First-principles data

When a Pbcn HfO2 (101) slab in vacuum (12 cation layers) (Miller indices referred to a 4.9 × 5.7 × 5.2 Å cell, clean surface) is calculated with r²SCAN+rVV10 (remark: not checked against measurements), the diagonal component of the surface stress tensor along the 5.71 Å cell edge (tension positive) is 3.18 N/m, the τ_⊥ (surface stress normal to the 5.71 Å cell edge, tension positive) is 5.73 N/m and the magnitude of the surface shear stress along the 5.71 Å cell edge is 0.13 N/m.